cubic In2O3, F–N complex (F_O–N_O), charge +1, spin 1/2, about C1 symmetry, nucleus: In with 5 O at 2.13 to 2.26 Å and 1 N at 2.20 Å, 2.2 Å from the atom with the most spin by r²SCAN on HSE06 geometries → C_Q(¹¹⁵In) -83.8 MHz, net unpaired spin inside the atomic Voronoi polyhedron -0.007 electrons